Computed values

With transition-state theory on r²SCAN+rVV10 (no better than guessing on published processes), we obtain for the initial uptake of (1,3-cyclohexadiene)(p-cymene)ruthenium after the inhibitor bis(dimethylamino)dimethylsilane (100 Pa; a layer with a one-molecule gap in each cell wherever it stays, which leaves SiOCH with none) on bare Ru(0001) versus methylated amorphous SiO2 (a model of SiOCH), with 2.8 Si-CH3 and 1.4 OH per nm² (precursor at 10 Pa) (remark: this method missed its lab check on sticking probabilities; first steps on ideal surfaces, not a film's selectivity; one patch of a glass that a learned potential made; the limits are for a further step that takes 1 s or no time; the slab may have a lower form; this approach missed its lab check on selectivity; uptake on Ru(0001) is rough; uptake on SiOCH may be too low) a lower bound on log10(r<sub>uptake</sub> on Ru(0001) / r<sub>uptake</sub> on SiOCH) at 150 °C of 6.9, a lower bound on log10(r<sub>uptake</sub> on Ru(0001) / r<sub>uptake</sub> on SiOCH) at 250 °C of 5.8, a lower bound on log10(r<sub>uptake</sub> on Ru(0001) / r<sub>uptake</sub> on SiOCH) at 350 °C of 5.0, an upper limit of log10 of the uptake rate on Ru(0001) over that on SiOCH at 150 °C of 13.7, an upper limit of log10 of the uptake rate on Ru(0001) over that on SiOCH at 250 °C of 12.6 and an upper limit of log10 of the uptake rate on Ru(0001) over that on SiOCH at 350 °C of 12.9.